With r2SCAN0, we obtain for Ba4Ca5Se3Te6 in C2 (remark: doubtful: it includes the strain energy of another functional's geometry) a mixing energy relative to Ca3SeTe2 and Ba3SeTe2 in the P-3m1 structure of 51.22 meV atom⁻¹.

With MS1, we obtain for Ba8CaSe3Te6 in P31m (remark: doubtful: it includes the strain energy of another functional's geometry) a mixing energy relative to Ca3SeTe2 and Ba3SeTe2 in the P-3m1 structure of 17.02 meV atom⁻¹.